Simulation summary

TiSiGe (Amm2, no. 38) (-1.5% biaxial strain in the (010) plane) was studied in HSE06, where its density of states within about 0.2 eV of the Fermi level equals 0.184 states/eV per atom.

Al5InAs5Sb (Cm, no. 8) (+0.8% uniaxial strain along [010]) was studied in PBEsol, where its energy relative to the unstrained cell equals 0.446 meV/atom and its uniaxial stress, positive in tension equals 0.732 GPa.

La8P4Se2S (C2/m, no. 12) was studied in MACE-MPA-0 (machine-learned potential), where its volume equals 29 Å³/atom.

Within r²SCAN+SOC, AlPt7 (Fm-3m, no. 225) is found to have a volume of 15 Å³/atom.

Within PET-OMat-S (machine-learned potential), Ni9FeTi2 (P4/mmm, no. 123) is found to have a formation energy of -0.3 eV/atom.

Within optPBE-vdW, AlNiRu2 (Fm-3m, no. 225) (+0.5% biaxial strain in the (001) plane) is found to have a density of states within about 0.2 eV of the Fermi level of 1.198 states/eV per atom, a mean Fermi velocity of 2.607 10⁵ m/s, an energy relative to the unstrained cell of 0.381 meV/atom and a mean in-plane stress, positive in tension of 1.015 GPa.

Within optB88-vdW, Pd8TeS (P-4, no. 81) (+1.5% shear strain between [110] and [001]) is found to have a density of states within about 0.2 eV of the Fermi level of 0.486 states/eV per atom.

Within PBEsol, ZnCd4Se3STe (C2, no. 5) (C2 order with 50% unlike pairs) (remark: doubtful: it relaxed to a cell whose proportions differ from the given one's by over 8%) is found to have an electron effective mass of 0.06 m_e.

Within PBEsol, AlBN2 (P-4m2) (-1.5% biaxial strain in the (110) plane) (remark: doubtful) is found to have a hole mass (harmonic mean over directions) of 0.871 m_e.

GaScIn2N4 (I-4m2) was studied in vdW-DF3-opt1, where its density of states within about 0.2 eV of the Fermi level equals 0.051 states/eV per atom.

Mo2NbSe4Te2 (P-6m2, no. 187) was studied in r²SCAN+D3(BJ), where its lattice constant a equals 3.381 Å, its lattice constant c equals 20.93 Å, its density equals 6.859 g/cm³, its mean distance to the nearest neighbour equals 2.623 Å, its shortest distance from Te to its first shell of neighbours equals 2.780 Å and its longest distance from Te to its first shell of neighbours equals 2.780 Å.

Within r²SCAN, GaIn2As3 (C2/m, no. 12) (+2% biaxial strain in the (001) plane) is found to have a volume of 23 Å³/atom.